{"compound": "monoclinic HfO2", "space_group": "P21/c", "system": "interstitial C, net spin 1 μB at charge +3 and 0 μB at charge +2, in a metastable form at charge +2", "method": "r2SCAN + one-dimensional multiphonon theory with HSE06 coupling", "remark": "one charge is never the lowest (negative U); other routes probably dominate; such values missed their lab check badly, and real capture can be far faster", "σn(T = 300 K) for direct multiphonon capture of an electron at a defect of charge +3 [cm²]": 3.8e-16}